1. 4H-carborundum (space group P6_3mc), vanadium dopant on a Si site paired with an Al dopant on a Si site, most favourable atomic arrangement for each defect charge: DFT-r2SCAN (remark: not checked against measurements) V_rel (q = 0) 5.5 Å3, dE_f/dε for biaxial strain in the (001) plane, tension positive, q = 0 -179 meV/%, strain derivative of the defect formation energy for uniaxial stress along [100] (tensile strain positive), charge state 0, minimum over defect orientations -77 meV/%, strain derivative of the defect formation energy for uniaxial stress along [100] (tensile strain positive), charge state 0, maximum over defect orientations -69 meV/%
2. polar o-Hf0.25Zr0.75O2 with 12.5% of the cations replaced by Sc and 3.12% of the O sites left vacant as compensation, stress-free, one Zr21Hf7Sc4O62 SQS, monodomain, 1 = long axis, 3 = polarization direction with fluorite as the nonpolar reference: DFT (LDA) (remark: not checked against measurements; the polar phase is strongly distorted) elastic stiffness constant C44 64 GPa, elastic stiffness constant C55 54 GPa, elastic stiffness constant C66 87 GPa